Computed values

When a freestanding Hf0.5Zr0.5O2 membrane with (112) faces and 8 cation layers, derived from the tetragonal P42/nmc polymorph (indexed on a 3.6 × 3.6 × 5.2 Å cell, Hf and Zr in alternate planes, with 1 × (O replaced by NH) on each face per 37 Å² cell) is calculated with r2SCAN on r2SCAN+rVV10 geometries (remark: not checked against measurements; it may have no barrier to the lower form; rough, as the bare film leaves this phase; only metastable), the substitution energy relative to the clean slab, per O replaced by NH, with NH3 as reactant and H2O as by-product (negative if exothermic) is 1.306 eV.

We ran r2SCAN on r2SCAN+rVV10 geometries on a freestanding ZrO2 membrane with (001) faces and 6 cation layers, derived from the tetragonal P42/nmc polymorph (indexed on a 3.6 × 3.6 × 5.2 Å cell, with 2 × (O replaced by NH) on each face per 26 Å² cell) (remark: not checked against measurements; the bare film is only metastable) and found that its substitution energy relative to the clean slab, per O replaced by NH, with NH3 as reactant and H2O as by-product (negative if exothermic) is 1.191 eV.

We ran HSE06 on r2SCAN+rVV10 geometries on an isolated HfO2(101) slab of 6 cation layers cleaved from the bulk polar orthorhombic Pmn21 phase (indexed on a 3.4 × 5.1 × 3.8 Å cell, with 2 H2O taken up on each face per 26 Å² cell, faces named by its polarization as cut) (remark: the same calculation in r2SCAN+rVV10 missed its lab check; the film left that phase as it relaxed, and what it became depends on the search; rough, as the bare film leaves this phase) and found that its total-energy change on adsorption per H2O added to the pristine slab (negative if stabilizing) is -1.064 eV.